## Mg$_{5}$Y [No. 123], (101) slab, 13.3 Å thick film
DFT-PBEsol results
density of states within about 0.2 eV of the Fermi energy: 0.761 states/eV per atom

## Ru2CuO6 [P42/mnm], (100) surface, 6.7 Å film
DFT-HSE06 results
density of states within about 0.2 eV of the Fermi energy: 0.287 states/eV per atom

## Rh$_{2}$NiGa$_{3}$ [No. 123], (110) slab, 8.5 Å thick film
DFT-PBEsol results
density of states within about 0.2 eV of the Fermi energy: 0.413 states/eV per atom

## Pd$_{3}$NiSb$_{8}$ [No. 148], (0001) slab, 3.7 Å thick film
DFT (LDA) results
remark: doubtful
density of states within about 0.2 eV of the Fermi energy: 0.313 states/eV per atom

## Ti$_{3}$Nb$_{2}$Ru$_{5}$ [No. 123], (101) slab, 9.0 Å thick film
DFT-HSE06 results
density of states within about 0.2 eV of the Fermi energy: 0.462 states/eV per atom

## AgCrTe2 [R-3m], (10-10) surface, 3.4 Å film
WC results
density of states within about 0.2 eV of the Fermi energy: 0.607 states/eV per atom
spin polarization near the Fermi level: 77.70 %
largest on-site spin moment: 3.709 μB

## Ag$_{3}$InSn$_{2}$ [No. 63], (010) slab, 8.5 Å thick film
HSEsol results
density of states within about 0.2 eV of the Fermi energy: 0.336 states/eV per atom

## CuHgO2 [C2/m], (010) surface, 7.5 Å film
DFT-r2SCAN results
density of states within about 0.2 eV of the Fermi energy: 0.300 states/eV per atom
spin polarization near the Fermi level: -94.83 %
largest on-site spin moment: 0.569 μB